According to GFN1-xTB (tight binding), GeSi$_{2}$N$_{4}$ (Imma, no. 74) (under biaxial strain of +1.6% in the (001) plane) has a strain-induced change in total energy of 6.204 meV per atom and an average in-plane normal stress (+ tensile, − compressive) of 6.400 GPa. At the PBEsol level, Pb$_{5}$Se$_{3}$Te$_{2}$ (C2/m, no. 12) (under biaxial strain of -2.4% in the (0001) plane) shows a strain-induced change in total energy of 7.721 meV per atom and an average in-plane normal stress (+ tensile, − compressive) of -1.730 GPa. At the PET-OMat-S (machine-learned potential) level, Ti$_{3}$C$_{2}$F (P-4m2, no. 115) (+2.25% shear deformation between [100] and [001]) shows a strain-induced change in total energy of 0.418 meV per atom and a shear stress τ of 0.674 GPa. At the PBEsol level, AgBiO2 (C2/m) (-1.2% uniaxial strain along [001]) shows a strain-induced change in total energy of 0.586 meV per atom and a uniaxial stress (+ tensile, − compressive) of -0.755 GPa.